At the rev-vdW-DF2//r²SCAN+rVV10 level, the reaction Ru(cymene)(chd) → Ru(chd)* + cymene* (Ru(cymene)(chd) = (1,3-cyclohexadiene)(p-cymene)ruthenium) at a full inhibitor layer of aniline (bound by aniline → C6H6N* + ½ H2; 4.5 per nm²), less one molecule per cell, on clean (100) surface of TiN (1.78 nm² cell) (remark: not checked against measurements; from a constrained structure, not a true saddle; its electronic state is in doubt; the inhibitors move aside, over an unknown barrier) shows a ΔE‡ (from the adsorbed state) of 5.60 eV.

At the rev-vdW-DF2//r²SCAN+rVV10 level, MoO2Cl2 adsorbed on a full inhibitor layer of aniline (bound by aniline → C6H6N* + ½ H2; 3.7 per nm²), less one molecule per cell, on bare Cu(110) (1.08 nm² cell) (remark: not checked against measurements) shows an E_ads of the molecule (negative = bound) of -2.14 eV.

According to HSE06-D3(BJ)//r²SCAN+rVV10, the reaction [CHO2]* + Hf(NMe2)4 → NMe2* + [CHO2]Hf(NMe2)3* (Hf(NMe2)4 = tetrakis(dimethylamido)hafnium) at a full inhibitor layer of HCOOH (bound by HCOOH + OH* → CHO2* + H2O; 6.7 per nm²), less one molecule per cell, on a-HfO₂ (6.7 OH/nm²) (1.19 nm² cell) (remark: not checked against measurements; from a constrained structure, not a true saddle; one patch of a glass that a learned potential made) has a transition-state energy relative to the separated reactants of -1.11 eV.

At the transition-state theory on rev-vdW-DF2//r²SCAN+rVV10 level, the reaction Ru(acac)3 → C15H20O6Ru* + H* (by C-H scission; Ru(acac)3 = tris(acetylacetonato)ruthenium) on clean (0001) facet of Ru (1.57 nm² cell, gas at 10 Pa) (remark: this method missed its lab check on sticking probabilities) shows a log10(k_−1/s⁻¹) for the reverse step at 250 °C of 5.5 and a log10 of the probability of reaction per gas-surface collision at 250 °C of 0.0.

At the ωB97M-V//r²SCAN+rVV10 level, the reaction Ru(cymene)(chd·H)* + H2 → Ru(chd·H)(H2)* + cymene (with further changes of bonds) on Ru(cymene)(chd)-dosed a-SiO₂, 4.1 OH/nm², i.e. O-H* + Ru(cymene)(chd) → O-Ru(cymene)(chd·H)* (1.45 nm² cell) (remark: not checked against measurements; one patch of a glass that a learned potential made; other bonds change too; the precursor's own reaction is doubtful; the slab has a lower form) shows a reaction energy before product desorption, relative to the separated reactants of 0.85 eV, a reaction energy from the separated reactants to the separated products of 1.92 eV and a desorption energy E_des of the gas-phase product of 1.07 eV.

According to transition-state theory on rev-vdW-DF2//r²SCAN+rVV10, the reaction Hf(NMe2)4 → Hf(NMe2)3* + NMe2* (Hf(NMe2)4 = tetrakis(dimethylamido)hafnium) at a full inhibitor layer of acetone (bound by acetone → C3H5O* + ½ H2; 4.7 per nm²), less one molecule per cell, on bare W(110) (1.48 nm² cell, gas at 10 Pa) (remark: not checked against measurements; from a constrained structure, not a true saddle; the product can fall back, so it assumes a further step that takes 1 s; with estimated vibrations) has a log10 of the net rate per site in s⁻¹ at 150 °C, ignoring competing reactions of -16.3, a log10 of the net rate per site in s⁻¹ at 250 °C, ignoring competing reactions of -16.9 and a log10 of the net rate per site in s⁻¹ at 350 °C, ignoring competing reactions of -17.4.

According to rev-vdW-DF2//r²SCAN+rVV10, the reaction N-H* + Ru(PhEt)(Et-chd) → N-Ru(Et-chd)(PhEt·H)* (Ru(PhEt)(Et-chd) = (1-ethyl-1,4-cyclohexadiene)(ethylbenzene)ruthenium) on Si₃N₄ (amorphous, 4.3 F and 4.3 NH per nm² of surface) (1.16 nm² cell) (remark: r2SCAN+rVV10 missed its lab check on barriers; a higher saddle may lie on the way; a lower path may exist; crowded by its periodic images; its edge-sharing tetrahedra may be unusually reactive; one patch of a glass that a learned potential made; the slab has a lower form) has a ΔE‡ (from the adsorbed state) of 2.24 eV.

According to RPBE//r²SCAN+rVV10, bis(2,4-dimethylpentadienyl)ruthenium adsorbed on clean (0001) facet of Co (1.47 nm² cell) (remark: not checked against measurements; a lower, reacted state exists) has an E_ads of the molecule (negative = bound) of 0.93 eV.

According to rev-vdW-DF2//r²SCAN+rVV10, the reaction Ru(dmbd)(CO)2* + H2 → RuH(CO)2(dmbd·H)* on amorphous MoO3 with 4.1 OH per nm² (a model of molybdenum's native oxide), carrying the product of Ru(dmbd)(CO)3 → Ru(dmbd)(CO)2* + CO (1.46 nm² cell) (remark: not checked against measurements; one patch of a glass that a learned potential made; the precursor's own reaction is doubtful) has a reaction energy before product desorption, relative to the separated reactants of -0.33 eV.

At the transition-state theory on r²SCAN+rVV10 level, WOCl4 adsorbed on a full inhibitor layer of (dimethylamino)trimethylsilane (bound by SiMe3(NMe2) + H* → SiC3H9* + C2H7N; 2.7 per nm²) on a-Al₂O₃ (7.2 OH/nm²) (1.11 nm² cell, gas at 10 Pa) (remark: not checked against measurements; one patch of a glass that a learned potential made; the slab has a lower form; with estimated vibrations) shows a log10 θeq of the intact molecule at 400 °C, neglecting reactions of -8.5.

According to r²SCAN+rVV10, the reaction Ge-H* + SiCl4 → Ge-SiCl3* + HCl on Si₀.₅Ge₀.₅(100)-(2×1) with the dangling bond of each dimer atom saturated by one H (1.22 nm² cell) (remark: one random arrangement of the alloy; other bonds change too) has a newly formed Si-Ge bond length in the product of 2.36 Å.

At the transition-state theory on rev-vdW-DF2//r²SCAN+rVV10 level, bis(ethylcyclopentadienyl)ruthenium adsorbed on a full inhibitor layer of (dimethylamino)trimethylsilane (bound by SiMe3(NMe2) → SiC3H9* + C2H6N*; 1.1 per nm²), less one molecule per cell, on Mo(110), with half a layer of O in threefold hollows (2×1) (1.82 nm² cell) (remark: not checked against measurements; with estimated vibrations) shows an Arrhenius Ea for molecular desorption at 250 °C of 0.87 eV, a lg(k_des/s⁻¹), molecular desorption, T = 150 °C of 7.9, a lg(k_des/s⁻¹), molecular desorption, T = 250 °C of 9.9 and a lg(k_des/s⁻¹), molecular desorption, T = 350 °C of 11.2.

According to r²SCAN+rVV10, the reaction Ru(tmm)(CO)3 → C7H5O3Ru* + H* (by C-H scission; Ru(tmm)(CO)3 = tricarbonyl(trimethylenemethane)ruthenium) on bare WC(0001), ending in W (0.88 nm² cell) (remark: this method missed its lab check on barriers; the adsorbed molecule has a nearly broken bond) has a ΔE‡ (from the adsorbed state) of 0.64 eV.

At the r²SCAN+rVV10 level, the reaction [C4H9O3P]* + Ru(tmm)(CO)3 → [C4H9O3P]Ru(tmm)(CO)2* + CO (Ru(tmm)(CO)3 = tricarbonyl(trimethylenemethane)ruthenium) at a full inhibitor layer of butylphosphonic acid (bound by BuPO3H2 → PC4H10O3* + H*; 2.8 per nm²), less one molecule per cell, on wurtzite CoO(0001) with 5.7 bridging OH per nm² (a model of cobalt's native oxide) (1.40 nm² cell) (remark: an unconfirmed saddle) shows a TS bond length of the reacting Ru–O pair of 2.64 Å and a TS bond length of the reacting Ru–C pair of 2.69 Å.

According to transition-state theory on rev-vdW-DF2//r²SCAN+rVV10 (no better than guessing on published processes), the initial uptake of tricarbonyl(trimethylenemethane)ruthenium with no inhibitor on bare Ru(0001) versus hydroxylated rutile SnO2(110), with 4.7 terminal OH and 4.7 bridging OH per nm² (precursor at 10 Pa) (remark: this method missed its lab check on sticking probabilities; first steps on ideal surfaces, not a film's selectivity; the limits are for a further step that takes 1 s or no time; this approach missed its lab check on selectivity; uptake on Ru(0001) may be too high) has a lower limit of log_10[R_uptake(Ru(0001))/R_uptake(SnO₂)] at 150 °C of 13.5, a lower limit of log_10[R_uptake(Ru(0001))/R_uptake(SnO₂)] at 250 °C of 11.8, a lower limit of log_10[R_uptake(Ru(0001))/R_uptake(SnO₂)] at 350 °C of 10.7, an upper bound on log10 of the uptake-rate ratio, Ru(0001) to SnO₂, at 150 °C of 17.7, an upper bound on log10 of the uptake-rate ratio, Ru(0001) to SnO₂, at 250 °C of 15.9 and an upper bound on log10 of the uptake-rate ratio, Ru(0001) to SnO₂, at 350 °C of 13.9.